Formula, Space group, Functional, Remark, Formation energy [eV/atom], observed
Sc2AuAl3, R-3m, BEEF-vdW, -, -0.57, -
BaHfN₂O₈, C2/m, r2SCAN+D3(BJ), doubtful: it includes the strain energy of another functional's geometry, -1.44, -
Pb₂HgSeTe₂, P1, HSE, -, -0.38, -
TiNbAl₂ intermetallic, P4/mmm, LDA, -, -0.38, -
YGaSi₂O₇, C2, r²SCAN, -, -3.05, -
Mo5S2Se6Te2, P3m1, PET-OMat-S (machine-learned potential), doubtful: it includes the strain energy of another functional's geometry, -0.39, -
TaTi3Mo4, Pmmm, PET-OMat-S (machine-learned potential), -, -0.07, -
NbNi₂ intermetallic, Immm, AM05, -, -0.26, -
Cu₄Zn₂Al intermetallic, I4/mmm, mBEEF, doubtful: it includes the strain energy of another functional's geometry, -0.06, -
LaMoN₂ (lanthanum molybdenum nitride), P4/mmm, TM, -, -1.09, -
ordered Hf₃Te₀.₅Se₁.₅, Amm2, r2SCAN+rVV10, -, -0.98, -
BaAgGa₃ intermetallic, I4mm, GGA-PBEsol, -, -0.40, -
Rb₂Mg₃SiAs₄, C222, r2SCAN+rVV10, doubtful: it includes the strain energy of another functional's geometry, -0.69, -
LaPbS₂Cl, P2₁/m, SevenNet-0+D3(BJ) (machine-learned potential), -, -1.63, -
Ti4C3, I4/mmm, rev-vdW-DF2, doubtful: it includes the strain energy of another functional's geometry, -0.83, -
PtPd₅GeSi₂, Amm2, AM05, doubtful: it includes the strain energy of another functional's geometry, -0.70, -
Ba₂H₃Cl, P3̄m1, GGA-PBEsol, -, -1.12, -
Sn₅Si₂C, P3m1, SevenNet-0 (machine-learned potential), doubtful: it relaxed to a cell whose proportions differ from the given one's by over 8%, 0.41, -
RhPtZnCd, Pmmm, BLYP, -, -0.26, -
Ru₂CuAl₃ intermetallic, P4/mmm, MS2, doubtful: it includes the strain energy of another functional's geometry, -0.59, -
RbO₃Br, R3m, PBEsol+D3(BJ), doubtful: it includes the strain energy of another functional's geometry, -0.77, formation enthalpy -367.27 kJ/mol (298 K)
Ru₃HgSiGe, I4/mmm, rev-vdW-DF2, doubtful: it includes the strain energy of another functional's geometry, -0.04, -
CuZr₃N (copper zirconium nitride), Pmmm, GAM, -, -0.36, -
BaSr₂Ca₃ intermetallic, P4/mmm, MS-PBEl, doubtful: it includes the strain energy of another functional's geometry, 0.06, -